Computed values

formula & symmetry & case & functional & CQ(⁶⁹Ga) [MHz] & N↑ − N↓ in the atom's Voronoi cell [electrons] \\
\hline
wurtzite GaN & P63mc & Ca on Ga's site, charge 0, spin 1/2, about Cs symmetry, nucleus: Ga with 4 N at 1.93 to 1.95 Å, 4.67 Å from the atom with the most spin, mean of 2 alike & PBEsol on HSE06 geometries & -3.80 & 0.003 \\